amorphous In-Ga-Zn oxide (In:Ga:Zn = 1:1:2), nearest metal to an H on metal at an O vacancy holding two H (charge +2) by r²SCAN (remark: such values missed their lab check; a learned potential made the glass; some sites include a lasting rearrangement of the glass) -> size of the quadrupole coupling C_Q of ⁶⁷Zn (mean over 6 sites where that is Zn) 25.2 MHz, size of the quadrupole coupling C_Q of ⁶⁷Zn (lowest of 6 sites where that is Zn) 19.5 MHz, size of the quadrupole coupling C_Q of ⁶⁷Zn (highest of 6 sites where that is Zn) 38.2 MHz, scatter (1σ) of the size of the quadrupole coupling C_Q of ⁶⁷Zn (over 6 sites where that is Zn) 7.1 MHz
amorphous 2:3:1 indium-gallium-zinc oxide, nearest metal to an H on metal at interstitial H (charge -1) by r²SCAN (remark: such values missed their lab check; a learned potential made the glass; some sites include a lasting rearrangement of the glass; most sites probably have a lower form) -> size of the quadrupole coupling C_Q of ⁶⁷Zn (mean over 6 sites where that is Zn) 22.1 MHz, size of the quadrupole coupling C_Q of ⁶⁷Zn (lowest of 6 sites where that is Zn) 7.8 MHz, size of the quadrupole coupling C_Q of ⁶⁷Zn (highest of 6 sites where that is Zn) 41.4 MHz, scatter (1σ) of the size of the quadrupole coupling C_Q of ⁶⁷Zn (over 6 sites where that is Zn) 12.6 MHz, size of the quadrupole coupling C_Q of ⁶⁷Zn (mean over the 3 sites where it's bonded to 3 O and 1 H) 26.1 MHz, size of the quadrupole coupling C_Q of ⁶⁷Zn (mean over the 3 sites where it's bonded to 4 O and 1 H) 18.0 MHz
amorphous Ga-Zn-O with Ga:Zn = 1:1, metal atom (of those within 4 Å) whose 1s level changes most at interstitial H (charge +1) by HSE06 on r²SCAN geometries (remark: such values missed their lab check; a learned potential made the glass; some sites include a lasting rearrangement of the glass) -> size of the quadrupole coupling C_Q of ⁶⁷Zn (mean over 14 sites where that is Zn) 30.1 MHz, size of the quadrupole coupling C_Q of ⁶⁷Zn (lowest of 14 sites where that is Zn) 12.2 MHz, size of the quadrupole coupling C_Q of ⁶⁷Zn (highest of 14 sites where that is Zn) 50.5 MHz, scatter (1σ) of the size of the quadrupole coupling C_Q of ⁶⁷Zn (over 14 sites where that is Zn) 12.2 MHz, size of the quadrupole coupling C_Q of ⁷¹Ga (mean over 18 sites where that is Ga) 16.8 MHz, size of the quadrupole coupling C_Q of ⁷¹Ga (lowest of 18 sites where that is Ga) 4.9 MHz
amorphous In-Zn-O with In:Zn = 1:2, metal atom (of those within 4 Å) whose 1s level changes most at an O vacancy (charge +2) by r²SCAN (remark: such values missed their lab check; a learned potential made the glass; some sites include a lasting rearrangement of the glass) -> size of the quadrupole coupling C_Q of ⁶⁷Zn (mean over 22 sites where that is Zn) 44.8 MHz, size of the quadrupole coupling C_Q of ⁶⁷Zn (lowest of 22 sites where that is Zn) 11.9 MHz, size of the quadrupole coupling C_Q of ⁶⁷Zn (highest of 22 sites where that is Zn) 55.5 MHz, scatter (1σ) of the size of the quadrupole coupling C_Q of ⁶⁷Zn (over 22 sites where that is Zn) 12.4 MHz, size of the quadrupole coupling C_Q of ⁶⁷Zn (mean over the 15 sites where it's bonded to 3 O) 51.1 MHz, size of the quadrupole coupling C_Q of ⁶⁷Zn (mean over the 7 sites where it's bonded to 4 O) 31.5 MHz
amorphous 5:1:6 indium-gallium-zinc oxide, nearest metal to an H on metal at an O vacancy holding one H (charge -1; with two electrons trapped on metals) by r²SCAN (remark: such values missed their lab check; a learned potential made the glass; most sites may ionize in a larger cell; some sites aren't minima in HSE06; some sites include a lasting rearrangement of the glass; most sites are probably less stable than at charge +1) -> size of the quadrupole coupling C_Q of ⁶⁷Zn (mean over 13 sites where that is Zn) 18.6 MHz, size of the quadrupole coupling C_Q of ⁶⁷Zn (lowest of 13 sites where that is Zn) 7.0 MHz, size of the quadrupole coupling C_Q of ⁶⁷Zn (highest of 13 sites where that is Zn) 28.7 MHz, scatter (1σ) of the size of the quadrupole coupling C_Q of ⁶⁷Zn (over 13 sites where that is Zn) 5.9 MHz
reduced-density amorphous InGaZnO4 (ρ = 5.24 g cm⁻³), metal atom (of those within 4 Å) whose 1s level changes most at interstitial H (charge +1) by LAK on r²SCAN geometries (remark: such values missed their lab check; a learned potential made the glass; some sites include a lasting rearrangement of the glass) -> size of the quadrupole coupling C_Q of ⁶⁷Zn (mean over 16 sites where that is Zn) 32.6 MHz, size of the quadrupole coupling C_Q of ⁶⁷Zn (lowest of 16 sites where that is Zn) 13.3 MHz, size of the quadrupole coupling C_Q of ⁶⁷Zn (highest of 16 sites where that is Zn) 51.8 MHz, scatter (1σ) of the size of the quadrupole coupling C_Q of ⁶⁷Zn (over 16 sites where that is Zn) 11.4 MHz, size of the quadrupole coupling C_Q of ⁶⁷Zn (mean over the 12 sites where it's bonded to 4 O) 27.0 MHz
amorphous 1:3:6 indium-gallium-zinc oxide, metal with a share of the trapped electrons at an O vacancy holding one H (charge -1; with two electrons trapped on metals) by LAK on r²SCAN geometries (remark: such values missed their lab check; a learned potential made the glass; most sites may ionize in a larger cell; some sites include a lasting rearrangement of the glass; most sites are probably less stable than at charge +1) -> size of the quadrupole coupling C_Q of ⁶⁷Zn (mean over 21 sites where that is Zn) 26.3 MHz, size of the quadrupole coupling C_Q of ⁶⁷Zn (lowest of 21 sites where that is Zn) 8.7 MHz, size of the quadrupole coupling C_Q of ⁶⁷Zn (highest of 21 sites where that is Zn) 50.5 MHz, scatter (1σ) of the size of the quadrupole coupling C_Q of ⁶⁷Zn (over 21 sites where that is Zn) 11.0 MHz
amorphous In-Ga-Zn oxide (In:Ga:Zn = 2:1:2), metal with a share of the trapped electrons at an O vacancy holding one H (charge -1; with two electrons trapped on metals) by LAK on r²SCAN geometries (remark: such values missed their lab check; a learned potential made the glass; most sites may ionize in a larger cell; some sites include a lasting rearrangement of the glass; most sites are probably less stable than at charge +1) -> size of the quadrupole coupling C_Q of ⁶⁷Zn (mean over 5 sites where that is Zn) 25.8 MHz, size of the quadrupole coupling C_Q of ⁶⁷Zn (lowest of 5 sites where that is Zn) 14.0 MHz, size of the quadrupole coupling C_Q of ⁶⁷Zn (highest of 5 sites where that is Zn) 36.2 MHz, scatter (1σ) of the size of the quadrupole coupling C_Q of ⁶⁷Zn (over 5 sites where that is Zn) 9.6 MHz
amorphous Ga-Zn-O with Ga:Zn = 2:1, metal with a share of the trapped electrons at an O vacancy holding one H (charge -1; with two electrons trapped on metals) by LAK on r²SCAN geometries (remark: such values missed their lab check; a learned potential made the glass; some sites may ionize in a larger cell; some sites include a lasting rearrangement of the glass) -> size of the quadrupole coupling C_Q of ⁶⁷Zn (mean over 11 sites where that is Zn) 25.3 MHz, size of the quadrupole coupling C_Q of ⁶⁷Zn (lowest of 11 sites where that is Zn) 13.5 MHz, size of the quadrupole coupling C_Q of ⁶⁷Zn (highest of 11 sites where that is Zn) 45.3 MHz, scatter (1σ) of the size of the quadrupole coupling C_Q of ⁶⁷Zn (over 11 sites where that is Zn) 10.6 MHz, size of the quadrupole coupling C_Q of ⁷¹Ga (mean over 40 sites where that is Ga) 25.9 MHz, size of the quadrupole coupling C_Q of ⁷¹Ga (lowest of 40 sites where that is Ga) 13.1 MHz